Calculated properties

| formula | space group | case | functional | remark | result |
|---|---|---|---|---|---|
| CsLaZnTe3 | Cmcm | neutral La vacancy, 36-atom cell, from the pure elements | DFT-PBE | - | formation energy E_f 6.73 eV |
| In2Ga3As3Sb2 | Cm | - | MACE-MPA-0 (machine-learned potential) | - | Hill shear modulus 23.91 GPa; aggregate Young's modulus Y (VRH) 61.79 GPa; Γ-point frequency of the computational cell's topmost phonon branch 227.6 cm^-1; mixing enthalpy with respect to Cm In5As3Sb2 and Cm Ga5As3Sb2 1.447 meV per atom |
| Heusler TiCo2Sn (110) surface | - | 6.4 Å film | DFT-r2SCAN | doubtful | magnetic moment per atom 0.28 μ_B/atom |
| Al5BN6 | R3 | point defect Pb_{Al} (site 3 of 3), 1 in 20 | DFT-PBEsol | - | theoretical width of the largest electronic gap close to EF 1.782 eV; theoretical occupied-unoccupied gap 0.000 eV |